Calculated properties

[r2SCAN] BaCaGeS4 (P21/m): me* = 0.87 m₀
[r2SCAN] MgPt (P4/mmm, No. 123): volumetric mass density = 11.78 g cm⁻³, average nearest-neighbor distance = 2.735 Å, unit-cell parameter a = 2.970 Å, lattice parameter c = 3.505 Å, ⟨dNN⟩ (Pt site, 14-fold coordination) = 2.912 Å
[PBEsol] MgZrF6 (Fm-3m) (remark: without LO-TO splitting): highest optical phonon frequency at Γ = 646 1/cm
[r2SCAN] CuAuCdSnTe4 (I-4, No. 82): atomic volume = 31.7 Å^3/atom